Computed values

Crystal  Space group  lab value  Functional  Result
tetragonal HfNbGe  I4/mmm  -  r²SCAN  crystallographic density Dx 10.44 g cm⁻³; decomposition energy (negative if stable) 7 meV per atom; E_coh 6.25 eV atom⁻¹; D(EF) 0.45 per eV per atom
monoclinic RhGeTe4  C2/m  -  r2SCAN+D4  crystallographic density Dx 7.41 g cm⁻³; decomposition energy (negative if stable) 36 meV per atom; D(EF) 0.44 per eV per atom
orthorhombic Ca3Ga2Ge3  Pnma  -  r²SCAN  crystallographic density Dx 4.40 g cm⁻³; decomposition energy (negative if stable) 22 meV per atom; E_coh 3.58 eV atom⁻¹; D(EF) 0.04 per eV per atom
triclinic Pd13Ga2  P-1  -  r²SCAN  crystallographic density Dx 11.40 g cm⁻³; decomposition energy (negative if stable) 24 meV per atom; E_coh 4.19 eV atom⁻¹; D(EF) 1.12 per eV per atom
MnAl5  P-62m  -  r²SCAN  crystallographic density Dx 3.54 g cm⁻³; decomposition energy (negative if stable) 60 meV per atom; E_coh 3.63 eV atom⁻¹; D(EF) 0.41 per eV per atom
orthorhombic Hf3Sn  Cmcm  -  r2SCAN+rVV10  crystallographic density Dx 12.81 g cm⁻³; decomposition energy (negative if stable) 29 meV per atom; E_coh 6.17 eV atom⁻¹; D(EF) 0.60 per eV per atom
hexagonal Y2Ni12P7  P-6  -  r²SCAN  crystallographic density Dx 7.12 g cm⁻³; decomposition energy (negative if stable) -9 meV per atom; E_coh 4.99 eV atom⁻¹; D(EF) 0.47 per eV per atom
orthorhombic Sc2Nb3Si3  Amm2  -  r²SCAN  crystallographic density Dx 5.43 g cm⁻³; decomposition energy (negative if stable) 25 meV per atom; E_coh 5.91 eV atom⁻¹; D(EF) 0.39 per eV per atom
Heusler Ni2ZrGa  Fm-3m  -  r²SCAN  crystallographic density Dx 8.30 g cm⁻³; decomposition energy (negative if stable) 66 meV per atom; E_coh 5.00 eV atom⁻¹; D(EF) 0.80 per eV per atom
monoclinic Cs8Hg7RhH8F48  Cm  -  r²SCAN  crystallographic density Dx 4.91 g cm⁻³; decomposition energy (negative if stable) 9 meV per atom; E_coh 2.80 eV atom⁻¹; D(EF) 0.24 per eV per atom
monoclinic OsMo7Se16  Cm  -  optB88-vdW  crystallographic density Dx 6.96 g cm⁻³; decomposition energy (negative if stable) 52 meV per atom
cubic Ca48Ge7SiO64  Fm-3m  -  r²SCAN  crystallographic density Dx 3.49 g cm⁻³; decomposition energy (negative if stable) 81 meV per atom; E_coh 5.59 eV atom⁻¹
trigonal Ta6CN2  P-31m  -  r²SCAN  crystallographic density Dx 15.46 g cm⁻³; decomposition energy (negative if stable) 21 meV per atom; E_coh 8.12 eV atom⁻¹; D(EF) 0.30 per eV per atom
Ag4CdGe2S7  Cc  -  r²SCAN  crystallographic density Dx 4.78 g cm⁻³; decomposition energy (negative if stable) 4 meV per atom; E_coh 3.31 eV atom⁻¹
orthorhombic Ba3Ag4Cd4  Immm  -  r²SCAN  crystallographic density Dx 6.63 g cm⁻³; decomposition energy (negative if stable) 20 meV per atom; E_coh 2.28 eV atom⁻¹; D(EF) 0.66 per eV per atom
inverse perovskite La3InO  -  -  r²SCAN  crystallographic density Dx 6.91 g cm⁻³; decomposition energy (negative if stable) -64 meV per atom; E_coh 5.00 eV atom⁻¹; D(EF) 0.53 per eV per atom
monoclinic LiCd2InSe4  Cm  -  r²SCAN  crystallographic density Dx 4.98 g cm⁻³; decomposition energy (negative if stable) 17 meV per atom; E_coh 2.92 eV atom⁻¹
monoclinic Sr2AuGe2  C2/m  -  LDA  crystallographic density Dx 7.02 g cm⁻³; decomposition energy (negative if stable) 17 meV per atom; D(EF) 0.38 per eV per atom
CsPO3  Pnma  -  r²SCAN  crystallographic density Dx 3.55 g cm⁻³; decomposition energy (negative if stable) 13 meV per atom; E_coh 4.96 eV atom⁻¹
TaRu3  Pm-3m  -  r²SCAN  crystallographic density Dx 13.85 g cm⁻³; decomposition energy (negative if stable) 65 meV per atom; E_coh 6.91 eV atom⁻¹; D(EF) 1.02 per eV per atom
tetragonal Tb2MgPd2  P4/mbm  -  r²SCAN  crystallographic density Dx 8.30 g cm⁻³; decomposition energy (negative if stable) -1 meV per atom; D(EF) 0.70 per eV per atom
tetragonal Ti4Ga5Sn  P4/m  -  r²SCAN  crystallographic density Dx 6.73 g cm⁻³; E_coh 4.06 eV atom⁻¹; D(EF) 0.38 per eV per atom
AgIrS2  R-3m  -  r2SCAN+rVV10  crystallographic density Dx 7.81 g cm⁻³; decomposition energy (negative if stable) 29 meV per atom; E_coh 4.60 eV atom⁻¹
monoclinic BiMoO4  P2_1/c  -  r²SCAN  crystallographic density Dx 7.40 g cm⁻³; E_coh 5.00 eV atom⁻¹
monoclinic Cd2Ge2SbAs3  C2  -  r2SCAN+rVV10  crystallographic density Dx 5.64 g cm⁻³; decomposition energy (negative if stable) 27 meV per atom; E_coh 2.93 eV atom⁻¹
orthorhombic NbNiGe  Pnma  -  r²SCAN  crystallographic density Dx 8.78 g cm⁻³; decomposition energy (negative if stable) -99 meV per atom; E_coh 5.50 eV atom⁻¹; D(EF) 0.54 per eV per atom
KSmTe2  R-3m  -  r2SCAN+rVV10  crystallographic density Dx 5.12 g cm⁻³; decomposition energy (negative if stable) -146 meV per atom
Er2Pd5Au5  C2/m  -  r²SCAN  crystallographic density Dx 14.81 g cm⁻³; decomposition energy (negative if stable) 14 meV per atom; D(EF) 0.29 per eV per atom
Ni  Fm-3m  density 8.9 g/cm³ (fcc, 298 K), cohesive energy 103 kcal/mol (heat of atomisation)  r²SCAN  crystallographic density Dx 9.27 g cm⁻³; decomposition energy (negative if stable) 0 meV per atom; E_coh 4.65 eV atom⁻¹; D(EF) 1.18 per eV per atom
orthorhombic K2CuSb  Cmcm  -  r²SCAN  crystallographic density Dx 3.37 g cm⁻³; decomposition energy (negative if stable) 15 meV per atom; E_coh 2.45 eV atom⁻¹
hexagonal perovskite Ba5Ta4O15  -  -  r²SCAN  crystallographic density Dx 7.94 g cm⁻³; decomposition energy (negative if stable) -41 meV per atom; E_coh 6.84 eV atom⁻¹
tetragonal ZrNiBC  P4/nmm  -  r²SCAN  crystallographic density Dx 6.73 g cm⁻³; decomposition energy (negative if stable) -13 meV per atom; E_coh 6.72 eV atom⁻¹; D(EF) 0.48 per eV per atom